Calculated properties

formula	space group	theory	volume [Å³/atom]
monoclinic Ga3AsS3	Cm	r²SCAN	23